N12-SX run on Ca2Pb4Te2Se3S in Pmmm (remark: doubtful: it includes the strain energy of another functional's geometry) finished: mixing enthalpy with respect to Pmmm Ca2Pb4Te3Se3 and Pmmm Ca2Pb4Se3S3 = 2.992 meV atom⁻¹